HSE12 gives Cu3Ag3O2 (space group P1) (remark: doubtful) a calculated electronic band gap of 0.39 eV.

PBEsol predicts that Ag2CuGd3O6 (space group C2/m, #12) has a calculated electronic band gap of 2.19 eV.

optB86b-vdW predicts that ZnRuSr2O6 (space group I4/m, #87) has a calculated electronic band gap of 0.00 eV.

HSE06 gives Na2KPOS3 (space group Cm, #8) (+4.5% equibiaxial strain in (001), other strain components zero) a calculated electronic band gap of 3.96 eV.

HSE06 gives Rb4SSe (space group P4/mmm, #123) (biaxially strained by +0.5% in the (001) plane) a calculated electronic band gap of 2.78 eV.

HSEsol+SOC predicts that Ga3NiPt2Y3 (space group P-62m, #189) has a calculated electronic band gap of 0.00 eV.

PBEsol predicts that Cu3NaS2 (space group P-3m1, #164) has a calculated electronic band gap of 0.71 eV.

PBEsol+SOC gives Fe2Pt5Ni (space group I4/mmm, #139) a calculated electronic band gap of 0.00 eV.

DD-RSH-CAM gives B2PSb (space group R3m) a calculated electronic band gap of 0.94 eV.

HSE06 predicts that Li2NaSbBr6 (space group R-3, #148) has a calculated electronic band gap of 3.71 eV.

LDA gives CdBeO2 (space group Pmn21, #31) a calculated electronic band gap of 1.21 eV.

HSE06 gives 2H delafossite silver aluminium oxide (uniaxially strained by +1% along [0001]) a calculated electronic band gap of 2.77 eV. Experimentally, unstrained AgAlO2 (β, cristobalite type) has a band gap of 2.83 eV.

DD-RSH-CAM predicts that tetragonal strontium hafnium oxide (biaxially strained by +2% in the (001) plane) has a calculated electronic band gap of 6.88 eV. Measurements on unstrained SrHfO3 (cubic perovskite, Pm-3m) find a band gap of 6.1 eV.

AM05 gives K2NiF4-type calcium orthosilicate a calculated electronic band gap of 4.35 eV.

HSE06 predicts that InAl4N2As3 (space group R3m) (on the lattice of InAl4N2P3) has a calculated electronic band gap of 0.00 eV.

PBEsol+DMFT gives orthorhombic nickel monogermanide (biaxially strained by -1% in the (001) plane) a calculated electronic band gap of 0.00 eV.